Computed values

DFT (PBEsol) predicts that a single Nb adatom at an A step (with a square microfacet) of Pd(111) (remark: the adatom is metastable, as it's lower once it enters or rearranges the surface) has a ΔE(terrace → step foot) of -1.545 eV.
RPBE gives isolated Zn(ads) at step B (triangular microfacet) of Ir(111) a ΔE(terrace → step foot) of -0.554 eV.